## PtHf2Se6 (R-3, #148)
r2SCAN+D3(BJ) results
remark: without LO-TO splitting
ω_max(Γ): 225 cm-1